DFT results

compound & space group & case & functional & remark & result \\
\hline
Ba$_{3}$O$_{9}$Sc$_{4}$ & R-3m, No. 166 & $\mathrm{Rb_{Ba}}$ (9-fold site), 8.33% Rb & r2SCAN & - & lattice constant a 5.793 Å; lattice constant c 23.80 Å; mean distance from the doped site to its 9 nearest neighbours 2.955 Å; change in volume per atom 0.074 % \\
In$_{3}$Ni$_{2}$ & P-3m1, No. 164 & $\mathrm{Cr_{In}}$ (11-fold site), 1 in 18 & r2SCAN & - & lattice constant a 4.368 Å; lattice constant c 5.283 Å; mean distance from the doped site to its 11 nearest neighbours 2.838 Å; change in volume per atom -0.771 % \\
CrB-type BNi & - & $\mathrm{Br_{B}}$, 1 in 12 & r2SCAN & - & lattice constant a 3.045 Å; lattice constant b 7.469 Å; lattice constant c 3.055 Å; mean distance from the doped site to its 2 nearest neighbours 2.292 Å; change in volume per atom 9.992 % \\
Cu$_{3}$O$_{8}$P$_{2}$ & R3, No. 146 & $\mathrm{Sb_{P}}$ (site 2 of 2), 1 in 4 & r2SCAN & not the ground state & lattice constant a 8.002 Å; lattice constant c 8.485 Å; mean distance from the doped site to its 4 nearest neighbours 1.925 Å; change in volume per atom 1.909 % \\
Si$_{3}$Y$_{5}$ & P6$_{3}$/mcm, No. 193 & $\mathrm{W_{Si}}$, 1 in 12 & r2SCAN & - & lattice constant a 8.449 Å; lattice constant c 6.401 Å; mean distance from the doped site to its 11 nearest neighbours 3.132 Å; change in volume per atom 0.069 % \\
ordered Hf$_{0.5}$Ti$_{0.5}$S$_{2}$ & P-1, No. 2 & - & HSE06+D3 & - & lattice constant a 3.508 Å; lattice constant b 6.073 Å; lattice constant c 6.874 Å; density 4.667 g/cm³; mean distance to the nearest neighbour 2.442 Å; mean distance from Hf to its 6 nearest neighbours 2.512 Å \\
Ga4Al3As7 & Imm2 & - & PBEsol & - & lattice constant a 4.009 Å; lattice constant b 4.010 Å; lattice constant c 39.61 Å \\
CrFe$_{3}$Nb$_{2}$ & R-3m, No. 166 & $\mathrm{Mo_{Cr}}$, 1 in 4 & PBEsol & - & lattice constant a 4.844 Å; lattice constant c 11.32 Å; mean distance from the doped site to its 6 nearest neighbours 2.404 Å; change in volume per atom 1.630 % \\
Al$_{2}$Cr$_{2}$V$_{3}$ & R-3m, No. 166 & - & r2SCAN & doubtful & lattice constant a 4.264 Å; lattice constant c 18.30 Å; density 5.372 g/cm³; mean distance to the nearest neighbour 2.514 Å; shortest distance between two atoms 2.453 Å \\
K2HgCl4 & C2/m & - & HSE06 & - & lattice constant a 14.49 Å; lattice constant b 4.259 Å; lattice constant c 7.975 Å; density 3.301 g/cm³; mean distance to the nearest neighbour 2.769 Å; β of the conventional cell 120.7 ° \\
Zr2NbAg & P4/mmm & - & r2SCAN & - & lattice constant a 3.428 Å; lattice constant c 6.906 Å; density 7.841 g/cm³; mean distance to the nearest neighbour 2.953 Å; shortest distance between two atoms 2.930 Å \\
TeV$_{2}$ & P4/nmm, No. 129 & $\mathrm{S_{Te}}$, 1 in 8 & r2SCAN+D3(BJ) & - & lattice constant a 3.187 Å; lattice constant c 10.39 Å; mean distance from the doped site to its 9 nearest neighbours 2.768 Å; change in volume per atom -1.316 % \\
BiMnO$_{4}$ & Cmmm, No. 65 & $\mathrm{Mg_{Mn}}$, 1 in 4 & r2SCAN & - & lattice constant a 6.639 Å; lattice constant b 6.579 Å; lattice constant c 3.253 Å; mean distance from the doped site to its 6 nearest neighbours 2.083 Å; change in volume per atom -1.012 % \\
AuMgO$_{6}$Se$_{2}$ & P-1, No. 2 & - & r2SCAN & - & lattice constant a 5.021 Å; lattice constant b 5.021 Å; lattice constant c 6.517 Å \\
Ge$_{11}$Sn & C222, No. 21 & - & r2SCAN & - & lattice constant a 5.754 Å; lattice constant b 17.25 Å; lattice constant c 5.754 Å \\
ordered CdS$_{0.625}$Se$_{0.125}$Te$_{0.25}$ & Pmm2, No. 25 & $\mathrm{Mn_{Cd}}$ (site 1 of 6), 1 in 16 & r2SCAN & - & lattice constant a 4.306 Å; lattice constant b 8.612 Å; lattice constant c 12.00 Å; mean distance from the doped site to its 4 nearest neighbours 2.585 Å; change in volume per atom -0.820 % \\